DFT results

Mo(NtBu)2(NMe2)2 adsorbed on Si(100)-(2×1), with one H on each dimer atom, molecularly adsorbed at 0.42 per nm² / r2SCAN+rVV10 (remark: not checked against measurements) / ΔE_ads (negative means binding) -0.68 eV
Ru(EtCp)2 adsorbed on β-Si3N4(0001) with 6.0 F and 6.0 NH per nm², molecularly adsorbed at 0.67 per nm² / r2SCAN+rVV10 (remark: not checked against measurements) / ΔE_ads (negative means binding) -0.74 eV
O3 on Ru(0001) in the presence of preadsorbed EtCp (1.9 ligands/nm²), lateral cell area: 1.59 nm² / r2SCAN+rVV10//rev-vdW-DF2 (remark: the same calculation in rev-vdW-DF2 missed its lab check on clean surfaces; includes a transfer of charge that depends on the cell, and is probably overstated; an adsorbed state may be short-lived; only a state on top of the layer, and a chemisorbed one may have been missed; it may split as it lands) / binding energy to the surface (negative if bound) -1.25 eV
HfCp(NMe2)3 adsorbed on dried amorphous SiO2, with strained, exposed Si and 1.4 free OH per nm², molecularly adsorbed at 0.69 per nm² / RPBE-D3//r2SCAN+rVV10 (remark: the same calculation in r2SCAN+rVV10 missed its lab check; partly dissociated, with a bond stretched by over 18%; one small patch, and a learned potential made the glass; the surface is metastable, as it has a lower form) / ΔE_ads (negative means binding) -3.04 eV
P(NMe2)3 adsorbed on hydroxylated α-Al2O3(0001), with 15.3 bridging OH per nm², molecularly adsorbed at 0.73 per nm² / ωB97M-V//r2SCAN+rVV10 (remark: not checked against measurements) / ΔE_ads (negative means binding) -0.86 eV
adsorbed MoBr4 on Mo(110) with preadsorbed Zn at 14.3 atoms/nm², lateral cell area: 1.12 nm² / optB88-vdW//rev-vdW-DF2 (remark: the same calculation in rev-vdW-DF2 missed its lab check on clean surfaces) / binding energy to the surface (negative if bound) -2.49 eV
CH3CHO adsorbed on the W(110) surface / rev-vdW-DF2 (remark: this method missed its lab check) / binding energy to the surface (negative if bound) -2.22 eV / formation energy relative to CH4(g), H2O(g) and H2(g) 0.33 eV
CF2 on chlorine-terminated monoclinic HfO2(-111) with terminal and bridging Cl densities of 2.3 and 6.9 per nm², molecularly adsorbed at 0.76 per nm² / RPBE-D3//r2SCAN+rVV10 (remark: not checked against measurements; at best metastable, as a reacted form is lower in r2SCAN+rVV10) / ΔE_ads (negative means binding) -0.04 eV